Computed values

InGaZnO$_4$ in the amorphous phase, O atom (bonded to 2 In, 1 Ga and 1 Zn; 3.54 Å from the defect) at interstitial H (charge -1; as a hydroxyl; nearest metals Zn at 2.5 Å, Zn at 2.5 Å, Ga at 2.7 Å, In at 2.9 Å and Ga at 3.0 Å) by LAK on r²SCAN geometries (remark: such values missed their lab check; a learned potential made the glass; it may ionize in a larger cell; metals trap two of the electrons, and in HSE06 such forms are almost never as stable as charge +1) => ¹⁷O quadrupole coupling C_Q (eQV_zz/h) 1.52 MHz